Calculated properties

compound & space group & method & MLIP-predicted bulk modulus (Reuss average) at room temperature [GPa] \\
\hline
rhombohedral Li$_3$MoF$_6$ & R3 & a learned potential, Reuss's bound at 300 K, on a structure that the potential relaxed and DFT didn't & 52.3 \\
Li4PdHg2Cd & I4/mmm & a learned potential, Reuss's bound at 300 K, on a structure that the potential relaxed and DFT didn't & 38 \\
orthorhombic Li$_4$TiO$_4$ & Cmcm & a learned potential, Reuss's bound at 300 K, on a structure that the potential relaxed and DFT didn't & 78.7 \\
BaOs4Bi12 & Im-3 & a learned potential, Reuss's bound at 300 K, on a structure that the potential relaxed and DFT didn't & 82.3 \\
hexagonal NaBF$_4$ & P6$_2$22 & a learned potential, Reuss's bound at 300 K, on a structure that the potential relaxed and DFT didn't & 21.5 \\
hexagonal MgCoNi$_2$B$_2$ & P6$_2$22 & a learned potential, Reuss's bound at 300 K, on a structure that the potential relaxed and DFT didn't & 188.1 \\
cubic Ba$_5$Rh$_6$Sb$_6$ & Im$\bar{3}$m & a learned potential, Reuss's bound at 300 K, on a structure that the potential relaxed and DFT didn't & 74.5 \\
CaPrPdZn3 & R3m & a learned potential, Reuss's bound at 300 K, on a structure that the potential relaxed and DFT didn't & 65.4 \\
trigonal ErAlWO$_6$ & P312 & PET-OMat, Reuss's bound at 300 K (on a structure that the potential relaxed and DFT didn't) & 151 \\
BaZn2Ge2O7 & Cmcm & a learned potential, Reuss's bound at 300 K, on a structure that the potential relaxed and DFT didn't & 88.8 \\
orthorhombic LaB$_2$C$_4$ & Cmmm & a learned potential, Reuss's bound at 300 K, on a structure that the potential relaxed and DFT didn't & 127.1 \\
rhombohedral Y$_2$Zn$_{17}$ & R$\bar{3}$m & a learned potential, Reuss's bound at 300 K, on a structure that the potential relaxed and DFT didn't & 79.8 \\
monoclinic Sn2Ni2Tb & P21/m & a learned potential, Reuss's bound at 300 K, on a structure that the potential relaxed and DFT didn't & 104.7 \\
Ho2AlSi2 & P4/mbm & a learned potential, Reuss's bound at 300 K, on a structure that the potential relaxed and DFT didn't & 92.7 \\
Cs2Mo3As3 & P-6m2 & a learned potential, Reuss's bound at 300 K, on a structure that the potential relaxed and DFT didn't & 35 \\
orthorhombic Y$_2$Os$_3$Al$_7$Si$_2$ & Cmcm & a learned potential, Reuss's bound at 300 K, on a structure that the potential relaxed and DFT didn't & 136.2 \\